First-principles data

* zinc-blende ZnTe, at 4.5 GPa: PBEsol compression modulus 70 GPa; vs experiment: ZnTe (cubic ZnS type, F-43m) at ambient pressure: bulk modulus = 51 GPa (mean cation polyhedral modulus, equals crystal's by symmetry)
* ScGaN2 (Cm): PET-OMAD-S (machine-learned potential) compression modulus 152 GPa